Ca2C (P4/mmm) by r2SCAN => volume 28.4 Å³ per atom
tribromofluoromethane (CBr₃F) (Pnma, No. 62), (121) surface plane by r2SCAN+rVV10 => surface energy 0.12 J/m²
MgZrN₂ (I4₁/amd, No. 141) by PBEsol, with the gap widened to HSE06's => electronic permittivity with the gap widened to HSE06's 7.8, static permittivity with the gap widened to HSE06's 54.2
BiGaO₃ (Pcca, No. 54) by PBEsol, with the gap widened to HSE06's => electronic permittivity with the gap widened to HSE06's 4.7, static permittivity with the gap widened to HSE06's 23.9
PmCu₃ (P6₃/mmc, No. 194) by r2SCAN => bulk modulus 86 GPa
Pr₃As₂S (Immm, No. 71) by r2SCAN => bulk modulus 78 GPa
CuPS (Pnma, No. 62) by r2SCAN => free path beyond which half of the heat is carried at 300 K by the Boltzmann equation in r2SCAN 155.0 nm, share of the heat-carrying phonons' scattering that is by four-phonon collisions at 300 K by the Boltzmann equation in r2SCAN 8.7 %
strontium orthostannate (Sr₂SnO₄) (Pbam, No. 55) by r2SCAN => energy of formation -2.61 eV per atom